{"formula": "reaction of HF with In(OH)2(H2O)–PH2 (model compound for InP) that cleaves the In–P linkage in aqueous solution", "case": "3 additional explicit waters, etchant concentration 1 mol/L, via initial coordination of the entering group to the metal", "xc": "B3LYP-D4/C-PCM", "remark": "this method missed its lab check; the metal has fewer neighbors than in many solids, so may react far more easily than its film; the metal may hold too few waters; ωB97M-V's barriers on metals are below measured ones", "ΔG(lower → upper point) at T = 25 °C using the barrier-determining pair from ωB97M-V [kJ/mol]": 84.3}
{"formula": "oxidative reaction of the HO2⁻ ion with the Ge–Ge linkage of Ge(GeH3)2(OH)–GeH3 (a molecular model of germanium) in aqueous medium", "case": "+3 explicit H2O, 1 M etchant, 1-step oxidation", "xc": "B3LYP-D4/C-PCM", "remark": "this method missed its lab check; ωB97M-V's barriers for Ge and SiGe are far above those from measured etch rates", "ΔG(lower → upper point) at T = 25 °C using the barrier-determining pair from ωB97M-V [kJ/mol]": 70.7}
{"formula": "the aqueous cleavage of the Si-O bond of SiF3-OSiH3 (a cluster model of SiO2) by HF with H3PO4", "case": "3 further explicit waters, etchant at 1 mol/L, its parts already together, associative path", "xc": "B3LYP-D4/C-PCM", "remark": "this method missed its lab check", "ΔG(lower → upper point) at T = 25 °C using the barrier-determining pair from ωB97M-V [kJ/mol]": 33.7}
{"formula": "water-induced In–Sb bond scission in aqueous InCl2(H2O)-SbH2 (a molecular model of InSb)", "case": "neat H₂O, hydrolytic route, 3 added explicit H₂O", "xc": "B3LYP-D4/C-PCM", "remark": "this method missed its lab check; the metal has fewer neighbors than in many solids, so may react far more easily than its film; the metal may hold too few waters; ωB97M-V's barriers on metals are below measured ones", "ΔG(lower → upper point) at T = 25 °C using the barrier-determining pair from ωB97M-V [kJ/mol]": 116.0}
{"formula": "NH3-assisted hydrolysis of the Si–O bond in Si(OSiH3)2(CH3)-OSiH3 (a low-k organosilicate cluster model) in aqueous solution", "case": "with 3 extra explicit water molecules and 1 M etchant, via an associative route", "xc": "B3LYP-D4/C-PCM", "remark": "this method missed its lab check", "ΔG(lower → upper point) at T = 25 °C using the barrier-determining pair from ωB97M-V [kJ/mol]": 83.6}
{"formula": "cleavage of the Ge–H bond in the germanium cluster model GeH(GeH3)2–H by NH3 in aqueous solution", "case": "3 more waters included explicitly, 1 mol dm⁻³ etchant, proceeds directly with no adduct", "xc": "B3LYP-D4/C-PCM", "remark": "this method missed its lab check; ωB97M-V's barriers for Ge and SiGe are far above those from measured etch rates", "ΔG(lower → upper point) at T = 25 °C using the barrier-determining pair from ωB97M-V [kJ/mol]": 168.5}
{"formula": "Si-O bond cleavage in Si(OH)3-OH by HF2⁻ in aqueous solution", "case": "no further explicit waters, etchant at 1 mol/L, associative path", "xc": "B3LYP-D4/C-PCM", "remark": "this method missed its lab check; with so few waters the separated reactants lie too high, so the etchant seems too reactive", "ΔG(lower → upper point) at T = 25 °C using the barrier-determining pair from ωB97M-V [kJ/mol]": 48.2}
{"formula": "OH⁻-induced rupture of the Ge–Ge bond in the model SiGe cluster GeH(SiH3)2-GeH3 in water", "case": "3 more waters included explicitly, 1 mol dm⁻³ etchant, proceeds directly with no adduct", "xc": "B3LYP-D4/C-PCM", "remark": "this method missed its lab check; ωB97M-V's barriers for Ge and SiGe are far above those from measured etch rates", "ΔG(lower → upper point) at T = 25 °C using the barrier-determining pair from ωB97M-V [kJ/mol]": 116.0}